Simulation summary

* InSiTe₃ [P-31m, No. 162], nanosheet, thickness 1 layer: HSE06+D3 electron affinity 4.19 eV
* LaZrN2 [R-3m], neutral N interstitial, 28-atom cell: r²SCAN+SOC density of states within about 0.4 eV of the Fermi energy 0.237 states/eV per atom
* Fe₂EuP₂ [I4/mmm, No. 139]: PBEsol V/N 14.3 Å³/atom
* BaPd2InAl [P4/nmm]: r²SCAN+rVV10 (remark: doubtful) density of states within about 0.2 eV of the Fermi energy 0.578 states/eV per atom
* In3Ga2P4Sb [Cm], (010) surface, 8.2 Å film: r²SCAN IP 5.36 eV
* CoAu2Cu3Sn6 [P3m1], neutral Sn vacancy (site 3 of 6), 36-atom cell, from the pure elements: HSE06 (remark: doubtful: it includes the strain energy of another functional's geometry) defect formation energy 1.18 eV
* ZrNi₂Ge₂ [I4/mmm, No. 139], Ge-site Zn (Zn_Ge), on 1 of 10 sublattice sites: r²SCAN density of states within about 0.4 eV of the Fermi energy 0.671 states/eV per atom
* Al₂GaIn₂As₅ (010) surface [Imm2, No. 44], 4.1 Å thick layer: PBEsol surface energy γ 0.56 J/m²
* Zn3SSeTe [Imm2], (100) surface, 8.1 Å film: MACE-MPA-0 (machine-learned potential) surface energy γ 0.23 J/m²
* VIrCuGa, (110) film, about 10 Å thick, with Ag for the outermost Cu: PBEsol net spin moment 0.16 μB/atom
* CaMnCl6 [C2], sheet, 2 layers: rVV10 net spin moment 0.38 μB/atom
* TiZr₂GeO₈ [C222, No. 21], Ti-site Nb (Nb_Ti), on 1 of 4 sublattice sites: BEEF-vdW (remark: doubtful: it includes the strain energy of another functional's geometry) ΔE_sub 1.71 eV
* VNb₃ (110) surface [Fm-3m, No. 225], 9.1 Å thick layer: r²SCAN E_vac − EF 4.62 eV
* Ta3WRu2 [Imma], (001) surface, 20.1 Å film: HSE06 E_vac − EF 4.87 eV
* PtMn [P4/mmm], W substituting for Pt, 1 in 16: PBEsol (remark: doubtful: the run may have ended in a false, metastable or unconverged electronic or spin state) density of states within about 0.4 eV of the Fermi energy 0.710 states/eV per atom, maximum spin magnetic moment on a single atom 3.408 μ_B
* GaPtSr [P6₃/mmc, No. 194], Ga-site Cd (Cd_Ga), on 1 of 8 sublattice sites: SevenNet-l3i5 (machine-learned potential) ΔE_sub 0.76 eV
* CuMg₂As₂O₈ [P-1, No. 2], neutral Mg vacancy (V_Mg), cell size N_atoms = 26: PBEsol net spin magnetisation per cell 0.000 μ_B, maximum spin magnetic moment on a single atom 0.000 μ_B
* ZrSc₂N₃ [P-3m1, No. 164]: r²SCAN+SOC density of states within about 0.2 eV of the Fermi energy 0.167 states/eV per atom
* HgCd₂Mg₂S₅ [P1, No. 1], Mg-site Cu (Cu_Mg) (site 2 of 2), on 1 of 6 sublattice sites: r²SCAN net spin magnetisation per cell 1 μ_B, maximum spin magnetic moment on a single atom 0.414 μ_B
* Mo₅S₇SeTe₂, Te-site I (I_Te) (site 2 of 2) in a sheet, x_I = 25%: r²SCAN+rVV10 net spin magnetisation per cell 1 μ_B, maximum spin magnetic moment on a single atom 0.578 μ_B
* MgZn2WO6 [R3], neutral Mg vacancy, 40-atom cell: r²SCAN0 calculated widest gap in the density of states around EF 3.405 eV, calculated energy of the lowest unoccupied state relative to the highest occupied state 1.644 eV, net spin magnetisation per cell 2 μ_B, maximum spin magnetic moment on a single atom 0.429 μ_B
* TaSnHfSe₆ [R3, No. 146]: HSE12 calculated bandgap energy 0.00 eV
* Pd₂Si [P-62m, No. 189], Pd-site Al (Al_Pd) (11-fold site), x_Al = 5.56%: r²SCAN a 6.564 angstrom, cell length c 3.403 angstrom, doped-site bond distance d_avg, averaged over the 11 nearest neighbours 2.729 angstrom, change in average atomic volume 0.335 %
* AlBN₂ (100) surface [P-4m2, No. 115], 4.2 Å thick layer: HSE06 electron affinity 3.68 eV